Calculated properties

| Crystal | Space group | Functional | Result |
|---|---|---|---|
| ReHg3Mg8S12 (01-1) | P1 | r2SCAN | specific surface energy 0.5 J/m^2 |
| hexagonal NbB2 (10-11) | - | r2SCAN | adsorption energy of intact H2 (r²SCAN) -0.34 eV |